harmonic transition-state theory on RPBE//rev-vdW-DF2 gives NHNH(ads) → NHN(ads) + H(ads) on the Ru(10-15) surface a 200 °C forward rate constant, log10(k/s⁻¹) of 4.9, a 300 °C forward rate constant, log10(k/s⁻¹) of 6.4, a 400 °C forward rate constant, log10(k/s⁻¹) of 7.5, a lg(k_rev/s⁻¹) at 300 °C, site-normalised, unit coverages of 0.6 and a log10 of the fraction of gas-phase collisions with the surface that lead to reaction at 300 °C of 0.0. rev-vdW-DF2//r²SCAN+rVV10 predicts that the reaction Hf(OCH3)2* + F* + Si(CH3)3(OCH3)(g) → Hf(OCH3)3* + SiF(CH3)3(g) at a top Hf atom (originally bonded to 5 F and 1 O) on amorphous HfO2 with 6.7 F per nm² (1.19 nm² cell) (remark: not checked against measurements; one patch of a glass that a learned potential made; the surface is metastable, as it has a lower form) has a ΔE of ligand uptake of -0.23 eV. r²SCAN gives an In atom (bonded to 6 O at 2.08 to 2.56 Å) in amorphous 2:1:1 indium-gallium-zinc oxide (defect-free, quenched sample 4) (remark: such values missed their lab check, which had only other elements; a learned potential made the glass) a quadrupole coupling constant C_Q of ¹¹⁵In of -188 MHz and an electric field gradient asymmetry parameter of 0.55. r²SCAN gives an O atom (bonded to 2 In and 1 Ga; 4.00 Å from the defect) at an O vacancy (charge +2; the missing O was bonded to 2 In, 1 Ga and 1 Zn; nearest metals Zn at 2.0 Å, In at 2.3 Å, In at 2.4 Å, Ga at 2.5 Å and Ga at 2.7 Å) in amorphous 4:2:3 indium-gallium-zinc oxide (remark: not checked against measurements; a learned potential made the glass; without the cell's charged background, about 0.2 eV higher per unit of positive charge; with the core hole its sign may differ) an initial-state O 1s core-level binding energy shift relative to the O average in the defect-free film of 0.21 eV and an initial-state O 1s core-level binding energy shift relative to the same atom in the defect-free structure of -0.01 eV.